DFT results

r2SCAN with spin-orbit coupling, self-consistent predicts that ThMnCoSn2 (space group P4/nmm, No. 129) has a MAE per unit volume K in r2SCAN with self-consistent spin-orbit coupling of 0.74 MJ/m³ and a magnetocrystalline anisotropy energy (MAE) per magnetic atom from self-consistent r²SCAN calculations of 0.485 meV.